rVV10 gives the point defect Cd$_\text{Ga}$ in InGaNSb (R3m) (1 in 7) a D(E) averaged from about 0.4 eV below to about 0.4 eV above E$_{F}$ of 0.258 states/eV per atom. PBE+D3(BJ) gives the point defect Zr$_\text{Mo}$[0] in ZrMoS$_{4}$ (P$\bar{6}$m2) (24-atom cell) (remark: doubtful: the average over energy may be far from the value at the Fermi level itself, and can even change the other way) a D(E) averaged from about 0.4 eV below to about 0.4 eV above E$_{F}$ of 0.388 states/eV per atom. r2SCAN gives a neutral Mo interstitial in MoNbS4 (P-6m2) (24-atom cell) a D(E) averaged from about 0.4 eV below to about 0.4 eV above E$_{F}$ of 0.348 states/eV per atom. SCAN gives the point defect Mg$_\text{Al}$ in Ga$_{2}$AlN$_{2}$As (P3m1) (1 in 4) a D(E) averaged from about 0.4 eV below to about 0.4 eV above E$_{F}$ of 0.083 states/eV per atom. PBEsol predicts that HfZrN$_{2}$ (P$\bar{6}$m2) has a D(E) averaged from about 0.4 eV below to about 0.4 eV above E$_{F}$ of 0.265 states/eV per atom. PBE predicts that N substituting for O (next to 1 Cu and 1 La) in SrLaCuO4 (I4mm) (12.5% N) has a D(E) averaged from about 0.4 eV below to about 0.4 eV above E$_{F}$ of 0.354 states/eV per atom. WC gives Nb (niobium metal) (Im$\bar{3}$m) a D(E) averaged from about 0.4 eV below to about 0.4 eV above E$_{F}$ of 1.320 states/eV per atom. revPBE predicts that CoWMo2Si8 (Immm) has a D(E) averaged from about 0.4 eV below to about 0.4 eV above E$_{F}$ of 0.306 states/eV per atom.